DFT results

## gas-phase reaction Al(CH2CHCH2)Cl2 → Al(CH2CHCH2)Cl + Cl
ωB97M(2)//PBE0-D3(BJ) results
remark: not checked against measurements
molar reaction enthalpy at 298 K: 483.5 kJ mol⁻¹